Calculated properties

Compound  Symmetry  Method  Result
VCo2  No. 227  LDA (VWN)  average DOS within approximately ±0.2 eV of the Fermi level 1.937 states/eV per atom
Mo2CrNbN4  No. 164  DFT-PBEsol  V/N 9.6 Å^3/atom